Simulation summary

Task: estimate the DFT-r2SCAN result for Y3Tl [Pm-3m] (-0.75% biaxial strain in the (111) plane).
Answer: density of states within about 0.2 eV of the Fermi energy 1.476 states/eV per atom, mean Fermi speed 2.304 10⁵ m/s, strain energy per atom 0.908 meV per atom and avg. in-plane stress (+ = tension) -0.739 GPa

Q: What does MS-PBEl give for Co2PtIr2Al3 [Pmm2]?
A: The density of states within about 0.2 eV of the Fermi energy is 0.430 states/eV per atom, the spin polarization near the Fermi level is -2.62 % and the largest single-site spin moment (m_max) is 1.375 μ_B.

Q: What does DFT-r2SCAN give for Cu2InSn [Amm2]?
A: The density of states within about 0.2 eV of the Fermi energy is 0.291 states/eV per atom, the mean Fermi speed is 12.11 10⁵ m/s and the ΔE (vs. Pmmn phase) is 49.44 meV per atom.

Task: estimate the DFT (LDA) result for NbS [P6_3/mmc] (input structure: wurtzite (B4)) (remark: doubtful).
Answer: density of states within about 0.2 eV of the Fermi energy 1.054 states/eV per atom

Task: estimate the DFT (LDA) result for CuNi [Pmma] (using the CuPt cell parameters).
Answer: density of states within about 0.2 eV of the Fermi energy 1.664 states/eV per atom, mean Fermi speed 1.540 10⁵ m/s, spin polarization near the Fermi level -63.66 % and largest single-site spin moment (m_max) 0.332 μ_B

Q: What does DFT (LDA) give for Fe3Pt2Pd5 [P4/mmm] (remark: doubtful)?
A: The density of states within about 0.2 eV of the Fermi energy is 0.876 states/eV per atom, the spin polarization near the Fermi level is -10.43 % and the largest single-site spin moment (m_max) is 2.928 μ_B.

Q: What does DFT-HSE06 give for Ru7Al [I4/mmm]?
A: The density of states within about 0.2 eV of the Fermi energy is 0.740 states/eV per atom.

Q: What does N12 give for Ti2GaC [R3m]?
A: The density of states within about 0.2 eV of the Fermi energy is 0.355 states/eV per atom and the mean Fermi speed is 4.062 10⁵ m/s.